## PbCsBrCl₂ [Pmn2₁]
PBE results
remark: doubtful: it includes the strain energy of another functional's geometry
excess enthalpy over a mechanical mixture of Pnma CsPbBr₃ and Pnma CsPbCl₃: 1.400 meV/atom